First-principles data

Formula  System  Functional  Remark  Bond dissociation energy (BDE) at 0 K [eV]
unimolecular gas-phase decomposition of Ni(CO)3(NH3) to Ni(CO)3 + NH3  -  r2SCAN-D4//ωB97X-D3(BJ)  not checked against measurements  0.79
gas-phase dissociation BMe(OH) → BMe + OH  -  ωB97M-V//ωB97X-D3(BJ)  not checked against measurements  5.07
gas-phase dissociation InCl2(dmp) → InCl(dmp) + Cl  dmp: 3-dimethylaminopropyl  r2SCAN-D4//ωB97X-D3(BJ)  not checked against measurements  4.14
the gas-phase dissociation GaMe(SMe) → Ga(SMe) + CH3  -  CCSD(T)//ωB97X-D3(BJ)  not checked against measurements  1.16
gas-phase dissociation Hhfac → hfac + H  parent molecule: hexafluoroacetylacetone (enol), hfac: the neutral radical of the hexafluoroacetylacetonato ligand  r2SCAN-D4//ωB97X-D3(BJ)  not checked against measurements  4.11
the gas-phase dissociation Zr(NCO)4 → Zr(NCO)3 + NCO  -  ωB97M-V//ωB97X-D3(BJ)  not checked against measurements  5.10
gas-phase dissociation HfCl2(OEt) → HfCl2 + OEt  -  PBE0-D3(BJ)//ωB97X-D3(BJ)  not checked against measurements; a structure keeps a stray imaginary mode  5.17
Hf(OH)2 + F channel of gas-phase HfF(OH)2 dissociation  -  CCSD(T)//ωB97X-D3(BJ)  not checked against measurements  6.56
the gas-phase dissociation RhCp(CO)(OH2) → Rh(CO)(OH2) + Cp  -  B2GP-PLYP-D3(BJ)//ωB97X-D3(BJ)  not checked against measurements  3.04
unimolecular gas-phase decomposition of AsCl2(NCO) to AsCl2 + NCO  -  r2SCAN-D4//ωB97X-D3(BJ)  not checked against measurements  3.14
Rh(CO)2 + Br channel of gas-phase RhBr(CO)2 dissociation  -  ωB97M-V//ωB97X-D3(BJ)  not checked against measurements  3.09
gas-phase dissociation tBuNHNH2 → (CH3)2CNHNH2 + CH3  parent molecule: tert-butylhydrazine  PBE0-D3(BJ)//ωB97X-D3(BJ)  not checked against measurements  3.24